PdPt3Si4 in Pm, +1% uniaxial strain along [100] by SevenNet-0 (machine-learned potential) => energy relative to the unstrained cell 0.391 meV/atom, uniaxial stress, positive in tension 0.812 GPa